First-principles data

According to GGA-PBEsol, interstitial Cu at the Σ5 (210)[001] symmetric tilt grain boundary in diamond-cubic Si (charge 0, one solute atom per 0.99 nm²) (remark: not checked against measurements) has a solute binding energy at the most stable site relative to an interstitial site in bulk Si, negative if bound of -0.37 eV.